Computed values

According to AM05, HfMgN₂ (I4₁/amd) has a theoretical smallest direct gap of 0.644 eV.
At the MS2 level, Cu₂Nb (I4/mmm) (with the lattice vectors of NbNi₂) shows a theoretical band gap of 0.00 eV.
According to DFT (r2SCAN), WHf₃N₄ (Cmmm) has a volume of 11.2 Å³ per atom.
According to rMS-RPBEl, Fe2Ga2S5 (P-3m1) (-1.2% uniaxial strain along [11-20]) (remark: not the ground state) has a density of states within about 0.2 eV of the Fermi level of 0.223 states/eV per atom, a spin polarisation near the Fermi level of -18.86 % and a largest spin moment on one atom of 3.480 μB.
According to hybrid DFT (HSE06), Ga₂Zn₂Al₂Sr (R3̄m) has a theoretical band gap of 0.00 eV.
At the DFT (PBEsol) level, ScZrTaO6 (P42nm) (+2.4% biaxial strain in the (001) plane, other dimensions held) (remark: doubtful: two programs disagree under PBEsol) shows an energy relative to the unstrained cell of 17.95 meV/atom.
According to hybrid DFT (HSE06), Ti₂Ta₄C₃ (P3m1) has a density of states within about 0.2 eV of the Fermi level of 0.570 states/eV per atom.
At the DFT (r2SCAN) level, MgBa (Fd3̄m) (remark: doubtful) shows a mean Fermi velocity of 3.709 10⁵ m/s.